We ran DFT (r2SCAN) on Zn2Mg2Sr (space group I4/mmm) and found that its energy of formation is -0.18 eV/atom. When BaAsF10B (space group Pnma) is calculated with DFT (r2SCAN), the quadrupole coupling size (B) is 0.036 MHz, the highest NQR line (B) is 0.020 MHz, the field gradient Vzz (As) is -2.97 ×10²¹ V/m², the field gradient's asymmetry (As) is 0.03, the quadrupole coupling size (As) is 22.3 MHz and the highest NQR line (As) is 11.2 MHz. When AlB2-type CrB2 (space group P6/mmm) is calculated with DFT (r2SCAN), the absorption of a small sphere in water (400 to 700 nm) is 15 μm²/μm³ and the absorption of a small sphere in water (700 to 1350 nm) is 5.0 μm²/μm³. When Zr4MnCu (space group P4/mcc) is calculated with r2SCAN with spin–orbit coupling, the magnetic anisotropy constant is -0.53 MJ/m³ and the magnetic anisotropy energy is -0.39 meV per magnetic atom. When PdFe2Sr3O9 (space group P-3m1) is calculated with r2SCAN+U (remark: metallic, and in good metals electrons carry most of the heat), the bulk over shear modulus is 1.83, the longitudinal sound speed is 6.80 km/s, the transverse sound speed is 3.82 km/s, the mean sound speed is 4.25 km/s, the Debye temperature is 558 K and the minimum lattice thermal conductivity is 1.6 W/(m K). When ZnPd5 (space group Cmmm) is calculated with DFT (r2SCAN) (remark: metallic, and in good metals electrons carry most of the heat), the bulk over shear modulus is 3.64, the longitudinal sound speed is 4.62 km/s, the transverse sound speed is 2.07 km/s, the mean sound speed is 2.34 km/s, the Debye temperature is 285 K and the minimum lattice thermal conductivity is 0.82 W/(m K). We ran r2SCAN+U on NiLiOF2 (space group P21/c) and found that its electrons per atom (filled shells, Ni 3d) is 8.2, its band centre from the valence band top (filled shells, Ni 3d) is -2.90 eV, its electrons per atom (filled shells, O 2p) is 4.6, its band centre from the valence band top (filled shells, O 2p) is -3.40 eV, its electrons per atom (filled shells, F 2p) is 5.8 and its band centre from the valence band top (filled shells, F 2p) is -4.24 eV. We ran r2SCAN+U on LuFe2O4 (space group C2/m) and found that its bulk over shear modulus is 2.66, its longitudinal sound speed is 6.10 km/s, its transverse sound speed is 3.05 km/s, its mean sound speed is 3.43 km/s, its Debye temperature is 442 K and its minimum lattice thermal conductivity is 1.3 W/(m K). When CuPt2Ti (space group Pmmn) is calculated with DFT (r2SCAN), the states at Fermi level with spin-orbit coupling is 0.43 per eV per atom and the cohesive energy with spin-orbit coupling is 5.50 eV/atom. We ran hybrid DFT (HSE06) on Na3Ce2NpTe6 (space group C2/m) and found that its computed band gap is 1.60 eV. We ran DFT (r2SCAN) on ordered Cs0.4Na0.6H (space group C2/m) and found that its electron mass (along b) is 0.50 m_e, its electron mass (at 4° from the normal to the ab plane) is 0.55 m_e and its electron mass (at 4° from a) is 0.73 m_e. When γ-MoTe2 is calculated with r2SCAN+rVV10 (remark: metallic, and in good metals electrons carry most of the heat), the bulk over shear modulus is 2.58, the longitudinal sound speed is 2.84 km/s, the transverse sound speed is 1.43 km/s, the mean sound speed is 1.61 km/s, the Debye temperature is 161 K and the minimum lattice thermal conductivity is 0.36 W/(m K). We ran r2SCAN+rVV10 on C12H20N2O5 (space group P-1) and found that its electron mass (at 14° from c) is 1.7 m_e and its electron mass (at 16° from a) is 19 m_e. We ran r2SCAN+U shifted to the HSE06 gap on UNaGeO5 (space group C2/c) and found that its refractive index at long wavelengths is 1.84, its electronic permittivity is 3.37, its refractive index at 589 nm is 1.87, its birefringence at long wavelengths is 0.066, its birefringence at 589 nm is 0.073 and its Abbe number is 35. We ran r2SCAN+rVV10 shifted to the HSE06 gap on Sn2URb3S6 (space group C2/m) and found that its refractive index at 589 nm (perpendicular to the ab plane) is 2.45, its refractive index at 589 nm (at 24° from a) is 3.18 and its refractive index at 589 nm (at 24° from b) is 3.21. We ran r2SCAN+rVV10 on C11H10BrN3O (space group P-1) and found that its field gradient Vzz (O) is -18.2 ×10²¹ V/m², its field gradient's asymmetry (O) is 0.23, its quadrupole coupling size (O) is 11.3 MHz, its highest NQR line (O) is 3.34 MHz, its field gradient Vzz (Br) is 74.3 ×10²¹ V/m² and its field gradient's asymmetry (Br) is 0.08.